Simulation summary

formula & symmetry & case & functional & remark & result \\
\hline
VMoNbS6 & Cm & - & r2SCAN+D3(BJ) & - & a-axis lattice constant 16.72 Å; cell parameter along the b axis 3.224 Å; lattice parameter c 6.283 Å; crystal density 4.441 g/cm^3; average nearest-neighbor distance 2.372 Å; lattice parameter β (conventional cell) 107.4 degrees \\
Mg$_4$IrRh$_3$ & R$\bar{3}$m & (10$\bar{1}$0) surface, d$_{slab}$ = 3.8 Å & SevenNet-l3i5 (machine-learned potential) & - & surface energy 1.40 J/m^2 \\
Ga$_6$AlAs$_5$Sb$_2$ & P1 & silicon substituting for antimony (next to 3 Al and 1 Ga), 1 in every 6 substituted & r2SCAN+SOC & doubtful: it includes the strain energy of another functional's geometry & substitutional energy 0.69 eV \\
Al & - & (10$\bar{1}$1) slab, around 11 angstroms thick, outermost aluminum swapped out for indium & PBEsol & - & mean density of states in a window of roughly ±0.2 eV centred on E$_F$ 0.499 states/eV per atom \\
Ga$_6$AlN$_7$ & Cm & neutral nitrogen monovacancy (site 2 of 7), 28-site supercell, all Δμ = 0 relative to the elemental phases & r2SCAN+rVV10 & - & E$_{form}$ 4.31 eV \\
Sc$_8$CN$_3$S$_3$ & R$\bar{3}$m & neutral antisite sulfur on the carbon sublattice, 60-site supercell, all Δμ = 0 relative to the elemental phases & PET-OMAD-S (machine-learned potential) & - & E$_{form}$ -1.79 eV \\
HfLiAu$_3$Hg & Cm & - & MACE-MPA-0 (machine-learned potential) & doubtful: the cell and its end members may not have kept one structure & energy of mixing ΔE$_{mix}$ (reference states: HfAu$_4$Hg and HfLi$_4$Hg, both in space group C2/m) -144.6 meV per atom \\
CsHS & I4/m & antimony substituting for sulfur, 1 in every 8 substituted & PBEsol & - & total magnetization of the cell 1 Bohr magnetons; maximum spin magnetic moment on a single atom 0.294 Bohr magnetons \\
Cd$_2$Si$_2$PAs$_3$ & C2 & germanium substituting for phosphorus, 1 in every 4 substituted & TASK & - & total magnetization of the cell 0.999 Bohr magnetons; maximum spin magnetic moment on a single atom 0.280 Bohr magnetons \\
LiSr$_4$Nb$_3$O$_{12}$ & Im$\bar{3}$m & - & LDA & doubtful: it includes the strain energy of another functional's geometry & enthalpy of formation -3.20 eV/atom \\
GdYCuO$_4$ & Cmcm & - & PBEsol & - & mean nearest-neighbour (NN) distance of yttrium for a coordination number of 4 2.226 Å \\
rhombohedral graphite (C) & R-3m & Li substituting for C, 1 in 64 & r²SCAN & doubtful: the cell's symmetry or starting geometry may have kept it from a lower structure & total magnetization of the cell 3 Bohr magnetons; maximum spin magnetic moment on a single atom 0.379 Bohr magnetons \\
Hf$_5$AlPb$_2$ & - & (101) slab, around 7 angstroms thick, outermost lead swapped out for bismuth & HSE06 & - & mean density of states in a window of roughly ±0.2 eV centred on E$_F$ 0.596 states/eV per atom \\
Ni$_3$CuAl$_2$ & Cmmm & (100) surface, d$_{slab}$ = 3.5 Å & r²SCAN & - & average nearest-neighbor distance 2.389 Å; vertical distance between the film's topmost and bottommost nuclei 2.142 Å; min. internuclear distance 2.369 Å \\
Mg$_3$LuSc$_2$N$_3$O$_3$ & C2/m & - & PBEsol & - & enthalpy of formation -2.30 eV/atom \\
Nb$_2$Te & P4/nmm & iodine substituting for tellurium, 1 in every 8 substituted & r2SCAN+D3(BJ) & - & substitutional energy 0.72 eV \\
LaNi$_2$Ga & P6$_3$/mmc & (10$\bar{1}$0) surface, d$_{slab}$ = 3.6 Å & r2SCAN+rVV10 & doubtful: it includes the strain energy of another functional's geometry & surface energy 1.74 J/m^2 \\
ordered Cd$_{0.5}$Hg$_{0.5}$Te & I$\bar{4}$2d & - & r2SCAN+D3(BJ)-ATM & - & cell volume per atom 34.9 A^3/atom \\
Ca$_4$InSb & P4/mmm & neutral calcium monovacancy, 24-site supercell, all Δμ = 0 relative to the elemental phases & TM & doubtful: it includes the strain energy of another functional's geometry & E$_{form}$ 1.79 eV \\
CsTlBr$_2$ & R$\bar{3}$m & chlorine substituting for bromine, 1 in every 14 substituted & GW (G0W0@r2SCAN) & - & theoretical widest band gap in the vicinity of the Fermi level 5.075 eV; theoretical E$_{LUMO}$ − E$_{HOMO}$ 5.075 eV \\
Sc$_4$CSn$_2$ & I4/mmm & - & HSE06 & - & theoretical E$_{LUMO}$ − E$_{HOMO}$ 0.000 eV \\
HfSn2S6 & C2/m & - & TM & - & median optical excitation energy 5.304 eV \\
CsSrCO$_3$F & Amm2 & potassium substituting for strontium, 1 in every 4 substituted & r²SCAN & - & total magnetization of the cell 0.999 Bohr magnetons; maximum spin magnetic moment on a single atom 0.109 Bohr magnetons \\
Cs2NpBr6 & Fm-3m & (111) surface, 6.3 Å film & HSE06 & - & theoretical band gap 3.32 eV \\